Compound & Space group & System & Theory & Result \\
\hline
intermetallic CaY2Cu2Al7 & C2/m, #12 & - & DFT (LDA) & electronic DOS in a window of about ±0.4 eV centered on the Fermi energy 0.410 states/eV per atom \\
CsRb3RhO4 (cesium rubidium rhodium oxide) & Cm, #8 & - & DFT-r2SCAN & heat of formation -1.31 eV/atom \\
intermetallic Pt3Ni & Pmmm, #47 & (110)-oriented surface, 8.8 Å film & r2SCAN+rVV10 & work function Φ 5.47 eV \\
Sr3GaSb3 (strontium gallium antimonide) & P2_1/c, #14 & Si-on-Ga substitution (SiGa) (site 1 of 2), 1 in 8 & DFT-PBEsol & substitution energy 1.05 eV \\